DFT results

LiPbN in P63mc was studied in HSE, where its calculated E_g (direct) equals 1.790 eV.